Simulation summary

Formula  System  Functional  Remark  Lattice thermal conductivity at 300 K with a boundary scattering length of 20 nm [W/mK]  Lattice thermal conductivity at 300 K with a boundary scattering length of 100 nm [W/mK]  Lattice thermal conductivity at 300 K with a boundary scattering length of 1000 nm [W/mK]
4H-carborundum  Co atom occupying a Si lattice site, 4H polytype, hexagonal (h) Si site, charge +1, no free-carrier scattering, 1e20 defects/cm³, averaged over directions  PBEsol (partly with r²SCAN force constants) + T-matrix and Boltzmann transport  the same calculation in r2SCAN missed its lab check on dopants that give free carriers; the defect's scattering is probably a little low; from a small supercell, whose images affect the defect strongly  24.4  52.7  105